Computed values

## ordered Ir2NiPdGe1.5Si2.5 [Pm, No. 6]
DFT (PBEsol) results
mean distance from Ni to its 10 nearest neighbours: 2.597 Å
mean distance from Pd to its 10 nearest neighbours: 2.646 Å

## CoNiPt6Si8 [Cm, No. 8]
r2SCAN meta-GGA results
mean distance from Ni to its 10 nearest neighbours: 2.577 Å
mean distance from Co to its 10 nearest neighbours: 2.565 Å

## PdCo3Ni3AgIn4 [Pm, No. 6]
DFT (PBE) results
mean distance from Ni to its 10 nearest neighbours: 2.610 Å
mean distance from Co to its 10 nearest neighbours: 2.624 Å